{"compound": "beta-gallia", "system": "Co(Ga) center, octahedral Ga site, neutral, 1e20 defects/cm³, averaged over directions", "method": "r²SCAN + T-matrix and Boltzmann transport", "remark": "this method missed its lab check", "lattice thermal conductivity at 300 K (free paths limited by boundaries to 20 nm) [W/(m K)]": 5.89, "lattice thermal conductivity at 300 K (free paths limited by boundaries to 100 nm) [W/(m K)]": 9.73, "lattice thermal conductivity at 300 K (free paths limited by boundaries to 1000 nm) [W/(m K)]": 14.8}